[B(H2PO4)(OH)2]⁰(aq), trigonal planar, singlet, ligand bound by 1 phosphoryl O, protonated at phosphoryl O ×2; ligand, in any protonation state: phosphate by ωB97M-V/SMD//B3LYP-D4 with no outer waters → Wiberg bond order from B to the ligand's phosphoryl O 0.85, WBI(B–OH) 1.04